GFN1-xTB (tight binding) run on titanium mononitride (TiN) in P6₃/mmc, initially P63/mmc (remark: doubtful: it relaxed to a cell whose proportions differ from the given one's by over 8%) finished: total energy with respect to the NaCl-type structure = 165.4 meV atom⁻¹
SCAN run on B2 calcia finished: total energy with respect to the NaCl-type structure = 477.0 meV atom⁻¹